diamond-cubic Ge (Fd3̄m, #227), substitutional chromium dopant, at the measured lattice, charge 0, spin 1, about Td symmetry, nucleus: Cr with 4 Ge at 2.47 to 2.48 Å, part of the defect and with the most spin by HSE06 hybrid DFT (remark: transition-metal guests' couplings missed their lab check; may be spin-contaminated; the orbital term is left out, and may be large) → principal ⁵³Cr hyperfine value (smallest in size) 12.6 MHz, principal ⁵³Cr hyperfine value (middle in size) 12.6 MHz, principal ⁵³Cr hyperfine value (largest in size) 12.6 MHz, core-polarization part of the isotropic ⁵³Cr hyperfine coupling 98.5 MHz